Task: estimate the HSE06 on r²SCAN geometries result for an O atom (bonded to 3 In and 1 Zn; 2.99 Å from the defect) at interstitial H (charge -1; as H on metal; nearest metals In at 1.9 Å, In at 2.1 Å, In at 2.9 Å, In at 3.0 Å and Zn at 3.4 Å) in amorphous In-Ga-Zn-O (In:Ga:Zn = 4:1:1) (remark: such values missed their lab check; a learned potential made the glass; usually not the lowest form at this charge).
Answer: NQCC C_Q for ¹⁷O 2.67 MHz

Q: What does HSE06 (relaxed in HSE06) give for H_i in a-InGaZnO4 (quench rate 3 K/ps) (remark: a learned potential made the glass; not checked against measurements; leaves out levels buried in the valence band; some of its traps are shallow in r2SCAN, and may ionise in a larger cell)?
A: The standard deviation over sites of the filled Kohn-Sham defect level (charge -1, as a hydroxyl beside two trapped electrons) is 0.36 eV.

Task: estimate the HSE06 on r²SCAN+rVV10 geometries result for rock salt AlN with B on 6.25% of the cation sites (stress-free, one quasi-random Al45B3N48 cell) (remark: not checked against measurements).
Answer: valence band offset relative to the wurtzite phase (anion-aligned) 0.84 eV and conduction-band offset relative to the wurtzite phase, aligned at the anions -0.10 eV

Q: What does r²SCAN+rVV10 give for the reaction SiH3CH3(g) → SiH2CH3* + H* (dissociative adsorption) at the two atoms of one dimer (bare Ge and bare Ge) on bare Si0.75Ge0.25(001)-2×1 surface, epitaxially strained to silicon (−1.0%) (slab model with a 2.36 nm² lateral cell) (remark: this method missed its lab check on barriers; one random arrangement of the alloy)?
A: The ΔE‡ (from the adsorbed state) is 0.63 eV, the ETS relative to separated reactants is 0.08 eV, the activation energy of the reverse reaction is 1.76 eV and the effective energy barrier (largest climb from any state to any later state on the path) is 0.63 eV.